When an intermediate in the gas-phase ligand metathesis RuCl2(CO)3 + Al(CH3)3 → Ru(CH3)Cl(CO)3 + Al(CH3)2Cl (singlet, with both the old and the new bonds) is calculated with ωB97X-D3(BJ), the Ru–Cl distance (bond broken in the reaction) is 2.47 Å, the Mayer bond order (MBO) of the Ru–Cl bond cleaved during the reaction is 0.53, the Al–C distance (bond broken in the reaction) is 2.24 Å, the Mayer bond order (MBO) of the Al–C bond cleaved during the reaction is 0.41, the separation of the ruthenium and carbon atoms between which the reaction forms a bond is 2.23 Å and the MBO(Ru–C) for the bond formed during the reaction is 0.67.
We ran ωB97X-V on the transition state of the gas-phase ligand metathesis of RuCl4 with Al(C2H5)3 yielding Ru(C2H5)Cl3 and Al(C2H5)2Cl (singlet path) and found that its breaking ruthenium–chlorine bond distance is 2.20 Å, its Mayer bond order of the breaking Ru–Cl bond is 0.97, its breaking aluminum–carbon bond distance is 1.98 Å, its Mayer bond order of the breaking Al–C bond is 1.00, its incipient Ru–C bond distance is 3.42 Å and its Mayer bond order of the forming Ru-C bond is 0.04.